First-principles data

compound	space group	theory	result
MnPbH2Cl8	C2/m, no. 12	r²SCAN+U+rVV10	energy above hull (E_hull) 54 meV per atom; density 3.29 g/cm³; formation energy with SOC -0.877 eV/atom
C11H10ClNO2S	P-1	r²SCAN+rVV10	energy above hull (E_hull) 278 meV per atom; cohesive energy per atom 4.89 eV/atom; density 1.53 g/cm³